Calculated properties

Compound	System	Method	Remark	Result
clean silicon (111) surface with its 2×2 adatom–rest-atom reconstruction	C atom (bonded to 3 H and C; one of 2 alike) of intact adsorbed acetylacetone (enol), coverage 0.65 per nm²	PBEsol ΔSCF on r²SCAN+rVV10 geometries	not checked against measurements; the real surface's full reconstruction is left out; at best metastable, as a reacted form is lower	core-level C 1s binding-energy shift relative to C bonded to 3 H and C in gaseous Hacac, a mean over 2 such atoms -1.73 eV
cadmium telluride	Ta at the Cd position (Ta_Cd), charge +3, atom: Te with 1 Ta at 2.64 Å and 3 Cd at 3.08 Å, 2.6 Å from the defect	r²SCAN ΔSCF	such values missed their lab check, which had only other elements	Te 3d core-electron binding energy shift (ΔCEBE) relative to the pristine lattice 1.16 eV; Te 3d initial-state CLS vs. defect-free bulk 1.21 eV; screening contribution to the Te 3d binding-energy shift with respect to the pristine crystal -0.05 eV
bare θ-TaN(0001), ending in Ta	reacted HCOOH (split into CH2O (on Ta) and O (on Ta)), coverage 1.12 per nm²	r²SCAN on r²SCAN+rVV10 geometries	the surface is metastable, as it has a lower form; other products may be lower	work function of the adsorbate-covered surface 4.78 eV
gas-phase dissociative electron attachment e⁻ + GeMe2(iPr) → GeMe2 + iPr⁻	-	CCSD(T)//ωB97X-D3(BJ)	not checked against measurements; a structure keeps a stray imaginary mode	thermochemical onset at 0 K 2.06 eV
Ir(111) surface with a 1/4 ML (2×2) oxygen overlayer in fcc hollow sites	Cl atom (bonded to Ge; 2.1 Å above the adsorbate-free surface's top heavy atom; one of 2 alike) of intact adsorbed GeCl4, coverage 0.98 per nm²	RPBE ΔSCF on r²SCAN+rVV10 geometries	its lab check passed, but had no case like this; at best metastable, as a reacted form is lower	Cl 2p3/2 binding energy (referenced to the Fermi level, calibrated to one measured line) 198.28 eV
single H trapped in an O vacancy in amorphous In2O3 (150-atom models)	charge +1, with H bonded to In at 1.83 Å, In at 2.01 Å, and 2.69 Å from the nearest O	r²SCAN	a learned potential made the glass; this method's wavenumbers just missed their lab check	wavenumber of the stiffest harmonic H mode 1460 cm-1; net atomic charge of H from Bader analysis -0.43 e
interstitial O near the interface of SiO2 on Si(001)	7.0 Å into the Si from interface 1, bonded to 2 Si at charge 0	TASK	one site in one model; shallow levels aren't counted	Fermi-level-independent charge state within the band gap of Si 0.00 e
a-In–Ga–Zn–O with cation ratio In:Ga:Zn = 1:1:4	Zn atom (neighbours O at 1.92, 1.95, 1.99 and 2.12 Å; nearest metal Ga at 2.87 Å; 2.28 Å from the defect) at an O vacancy with one H 2.2 Å away (charge 0; as H on metal; the missing O was bonded to 4 Zn; the metals nearest to the vacant site are Zn at 1.5 Å, Zn at 2.3 Å, Zn at 2.9 Å, Zn at 3.1 Å and Zn at 3.2 Å)	r²SCAN	a learned potential made the glass; it may ionize in a larger cell; this form is never the stable one in HSE06	atomic s spin population ρs in the PAW sphere 0.003 electrons; p component of the local spin magnetization in the PAW sphere 0.004 electrons; d-projected spin population within the atomic PAW sphere 0.007 electrons